* hexagonal Nd3CsSe4 (#194): r2SCAN+rVV10 ρ 6.10 g/cm^3, formation energy with respect to competing phases 6 meV atom⁻¹, D(EF) 0.36 per eV per atom
* orthorhombic Ta2ZrC2 (#71): r2SCAN meta-GGA ρ 11.36 g/cm^3, formation energy with respect to competing phases 50 meV atom⁻¹, cohesive energy Ec 8.14 eV per atom, D(EF) 0.29 per eV per atom
* orthorhombic ZnMgLi3 (#63): r2SCAN meta-GGA ρ 2.06 g/cm^3, formation energy with respect to competing phases 36 meV atom⁻¹, cohesive energy Ec 1.65 eV per atom, D(EF) 0.37 per eV per atom
* rhombohedral AuSr8N4 (#166): r2SCAN+rVV10 ρ 4.34 g/cm^3, formation energy with respect to competing phases -2 meV atom⁻¹, cohesive energy Ec 3.70 eV per atom, D(EF) 0.22 per eV per atom
* TaNiB2 (Pnma): r2SCAN meta-GGA ρ 11.46 g/cm^3, formation energy with respect to competing phases -49 meV atom⁻¹, cohesive energy Ec 6.92 eV per atom, D(EF) 0.21 per eV per atom [measured: TaNiB2 (phase not stated): density = 10.1 g/cm³]
* CdGa2SnAs4 (I-42m): r2SCAN+rVV10 ρ 5.54 g/cm^3, formation energy with respect to competing phases 24 meV atom⁻¹, cohesive energy Ec 3.17 eV per atom
* rhombohedral RuCr8 (#148): r2SCAN meta-GGA ρ 7.34 g/cm^3, formation energy with respect to competing phases 38 meV atom⁻¹, cohesive energy Ec 3.76 eV per atom, D(EF) 0.16 per eV per atom
* cubic ErHo6S8 (#225): r2SCAN meta-GGA ρ 7.20 g/cm^3, formation energy with respect to competing phases -2 meV atom⁻¹, D(EF) 0.30 per eV per atom
* monoclinic WMg6N8Se (#6): r2SCAN meta-GGA ρ 4.32 g/cm^3, formation energy with respect to competing phases 148 meV atom⁻¹, cohesive energy Ec 4.46 eV per atom
* rhombohedral ordered Ta0.5Nb0.5C (#166): DFT (PBEsol) ρ 11.26 g/cm^3, formation energy with respect to competing phases 15 meV atom⁻¹, D(EF) 0.34 per eV per atom
* trigonal potassium pentavanadate (#157): r2SCAN+rVV10 ρ 3.14 g/cm^3, formation energy with respect to competing phases -8 meV atom⁻¹, cohesive energy Ec 5.63 eV per atom
* Y2CS (R-3m): r2SCAN+rVV10 ρ 4.88 g/cm^3, formation energy with respect to competing phases -45 meV atom⁻¹, cohesive energy Ec 6.44 eV per atom